DFT results

Zr (space group P6₃/mmc, #194), H interstitial at a prismatic ⟨a⟩ edge dislocation, b = 1/3⟨11-20⟩, ξ ∥ [0001], gliding on (11̄00), periodic images of the defect 10.2 Å apart along the line
functional: PBEsol
dNN(H) in the bulk: 2.00 angstrom
q_Löwdin(H), bulk: -0.14 e